Formula, Symmetry, System, Theory, Result
triclinic Bi2Sc4O9, P1, -, r²SCANh, formation energy -2.89 eV/atom
hexagonal ordered Sc1.5Al0.5N, P63/mmc, -, DFT (r2SCAN), "spread of the superconducting gap over the Fermi surface in r2SCAN, with any correction for spin-orbit coupling 233 %; London penetration depth without defects 61 nm; coherence length without defects in r2SCAN, with any correction for spin-orbit coupling 433 nm; product of λ and the phonons' mean square energy in r2SCAN, with any correction for spin-orbit coupling 396 meV²; logarithmic mean energy of the phonons that couple in r2SCAN, with any correction for spin-orbit coupling 19.1 meV"
tetragonal AgGa2AsSe2, I-4m2, "temperature: 300, grain: 1", Boltzmann equation in r²SCAN+rVV10, "mean lattice thermal conductivity at 300 K by the Boltzmann equation in r2SCAN 1.71 W/(m K); lattice thermal conductivity in its worst direction at 300 K by the Boltzmann equation in r2SCAN 0.73 W/(m K); ratio of the best direction's lattice thermal conductivity to the worst's at 300 K by the Boltzmann equation in r2SCAN 3.01; mean width of the phonons, as a share of their frequency, at 300 K by the Boltzmann equation in r2SCAN 3.90 %; share of the lattice thermal conductivity that is tunnelling between modes at 300 K by the Boltzmann equation in r2SCAN 6.55 %; mean lattice thermal conductivity in grains of 1 nm at 300 K by the Boltzmann equation in r2SCAN 0.413 W/(m K)"
OsSi2, Cmce, -, hybrid DFT (HSE06), calculated least direct gap 1.56 eV
orthorhombic SrPd3O6, Cmmm, -, hybrid DFT (HSE06), net magnetic moment 0.00 μB/atom
Pr5Os2Ag, I4/mcm, -, DFT (r2SCAN), volume 27.7 Å³/atom
cubic CsPaO3, Pm-3m, -, "MPB, on r²SCAN with the gap of HSE06", least pitch of two waveguides at 450 nm 775 nm
ScV2O6, Cm, start: HSE06, DFT (HSE06), band gap of the HSE06 run from which G0W0 starts 1.99 eV